{"formula": "Zr4Co3Rh", "sg": "Pm, No. 6", "case": "(012)-oriented surface, terminated by 2 Co over 2 Zr", "xc": "DFT-r2SCAN", "work function [eV]": 3.99}
{"formula": "NbMnP", "sg": "Pnma, No. 62", "case": "(210)-oriented surface, terminated by P over Nb", "xc": "DFT-r2SCAN", "work function [eV]": 4.29}
{"formula": "PdAuBi2", "sg": "P-3m1, No. 164", "case": "(10-11)-oriented surface, terminated by Pd over Bi", "xc": "DFT-r2SCAN", "work function [eV]": 4.38}
{"formula": "Ti6InSn", "sg": "Amm2, No. 38", "case": "(011)-oriented surface, terminated by TiSn over Ti", "xc": "DFT-r2SCAN", "work function [eV]": 4.09}
{"formula": "LaPdP", "sg": "P63/mmc", "case": "(10-12) surface, ending in PdP over 2 La", "xc": "DFT-r2SCAN", "work function [eV]": 3.01}
{"formula": "SmMgPd", "sg": "P-62m, No. 189", "case": "(10-10)-oriented surface, terminated by Sm over Pd", "xc": "DFT-r2SCAN", "work function [eV]": 2.99}
{"formula": "KV4O8", "sg": "I4/m, No. 87", "case": "(100)-oriented surface, terminated by half a plane of K over O", "xc": "DFT-r2SCAN", "work function [eV]": 3.74}
{"formula": "ZrSi2-type TiGe2", "case": "(001)-oriented surface, terminated by half a plane of TiGe2 over TiGe2", "xc": "DFT-r2SCAN", "work function [eV]": 4.50}
{"formula": "Sc3P2", "sg": "Pnma, No. 62", "case": "(100)-oriented surface, terminated by Sc over P and Sc", "xc": "DFT-r2SCAN", "work function [eV]": 3.46}
{"formula": "TiAs", "sg": "P6_3/mmc, No. 194", "case": "(10-11)-oriented surface, terminated by As over Ti and As", "xc": "DFT-r2SCAN", "work function [eV]": 4.39}
{"formula": "Ca3MgPd3", "sg": "Cmcm, No. 63", "case": "(001)-oriented surface, terminated by Ca over Pd", "xc": "DFT-r2SCAN", "work function [eV]": 2.89}
{"formula": "thiospinel CoRh2S4", "sg": "Fd-3m, No. 227", "case": "(110)-oriented surface, terminated by CoRhS2 over S", "xc": "DFT-r2SCAN", "work function [eV]": 5.40}
{"formula": "AgCr2S4", "sg": "Fd-3m, No. 227", "case": "(111)-oriented surface, terminated by half a plane of S over Ag", "xc": "DFT-r2SCAN", "work function [eV]": 5.73}
{"formula": "Ba3Al2SnSi", "sg": "Imm2, No. 44", "case": "(101)-oriented surface, terminated by Al over Al and Ba", "xc": "DFT-r2SCAN", "work function [eV]": 3.37}
{"formula": "V4SiC2", "sg": "Cmcm, No. 63", "case": "(001)-oriented surface, terminated by VSi over V", "xc": "DFT-r2SCAN", "work function [eV]": 4.42}
{"formula": "La2RhBi4", "sg": "P-4m2, No. 115", "case": "(100)-oriented surface, terminated by half a plane of LaBi2 over LaRhBi2", "xc": "r2SCAN+rVV10", "work function [eV]": 4.11}
{"formula": "Tm2Mo3Si4", "sg": "P2_1/c, No. 14", "case": "(001)-oriented surface, terminated by Mo over Tm", "xc": "DFT-r2SCAN", "work function [eV]": 3.59}
{"formula": "FeCoGa", "sg": "I4mm, No. 107", "case": "(001)-oriented surface, terminated by Ga over Co", "xc": "DFT-r2SCAN", "work function [eV]": 3.83}
{"formula": "ordered Cu2Cd0.5Zn0.5SnS4", "sg": "P-42m, No. 111", "case": "(102)-oriented surface, terminated by S over Cu2ZnSnS2", "xc": "DFT-r2SCAN", "work function [eV]": 5.48}
{"formula": "Fe4AgAl5", "sg": "P4/mmm, No. 123", "case": "(001)-oriented surface, terminated by Al over Fe and Al", "xc": "DFT-r2SCAN", "work function [eV]": 3.24}
{"formula": "AlZr4N3", "sg": "P6_3/mmc, No. 194", "case": "(0001)-oriented surface, terminated by Zr over N, Zr and N", "xc": "DFT-r2SCAN", "work function [eV]": 4.48}
{"formula": "TmCuGe", "sg": "P6_3/mmc, No. 194", "case": "(10-10)-oriented surface, terminated by CuGe over 2 Tm", "xc": "DFT-r2SCAN", "work function [eV]": 4.83}
{"formula": "ordered Ba1.5Ca0.5Zn", "sg": "P4mm, No. 99", "case": "(101)-oriented surface, terminated by Zn over Zn and Ba", "xc": "DFT-r2SCAN", "work function [eV]": 3.15}
{"formula": "Cu2CdSnTeSe3", "sg": "Cm, No. 8", "case": "(20-1)-oriented surface, terminated by Sn over CdSe2", "xc": "r2SCAN+rVV10", "work function [eV]": 5.07}